cubic antiperovskite K3IO; GW (G0W0@PBE); calculated band gap: 2.28 eV